Calculated properties

| compound | functional | remark | thermochemical threshold energy at 0 K [eV] |
|---|---|---|---|
| gas-phase dissociative ionization e⁻ + SnMe2Cl2 → SnMe2Cl + Cl⁺ + 2 e⁻ | CCSD(T)//ωB97X-D3(BJ) | not checked against measurements | 16.97 |